With GGA-PBEsol, we obtain for V2AgScO6 (No. 121) a mean density of states in a window of roughly ±0.2 eV centred on E_F of 0.411 states/eV per atom, a spin polarization near E_F of 73.41 % and a largest local magnetic moment (spin contribution) of 0.958 μ_B.